Simulation summary

Calculations on Zr2Cu2GeSiP2 in P-4m2 with r2SCAN+SOC yield an electronic density of states near the Fermi level (within about 0.4 eV) of 0.148 states/eV per atom.

Calculations on the (100) beta-KBH4 surface (thickness t = 4.6 Å) with PBEsol yield a calculated band gap of 5.47 eV.